Simulation summary

[GW (G0W0@PBEsol)] BeCd3HgS5 in P1: calculated energy gap = 1.96 eV
[PET-OMat-S (machine-learned potential)] SrPb2I2Br4 in Pm, monoclinic (remark: doubtful: it includes the strain energy of another functional's geometry): excess enthalpy over a mechanical mixture of R-3m SrPb2Br6 and R-3m SrPb2I6 = 11.71 meV per atom
[PET-OMat-S (machine-learned potential)] UMoC2 in Pnma, orthorhombic, (001) face, 11.0 Å film: γ_surf = 2.71 J/m^2
[GGA-PBEsol] Ba2HgPSb in P2_1/m, monoclinic: E_form = -0.87 eV/atom
[GGA-PBEsol] MgPb2S2Se in P-3m1, neutral Pb-on-S antisite, 24-atom cell (remark: doubtful: the moment doesn't fit the electron count, so bands are partly filled on this k-mesh): calculated energy separation between the highest filled and lowest empty states = 0.000 eV
[BEEF-vdW] AgAlS2 in P3m1, Cr substituting for Ag, 1 in 9: total spin moment ms of the cell = 5 μB, maximum local spin moment = 4.030 μB
[HSE12+SOC] MoIr5 in C2/m, monoclinic, (010) face, 3.8 Å film: density of electronic states g(E) within roughly 0.2 eV on either side of the Fermi level = 0.856 states/eV per atom
[HSE] HgBi2 in P-3m1, trigonal (remark: doubtful): Fermi-surface average of vF = 7.309 10⁵ m/s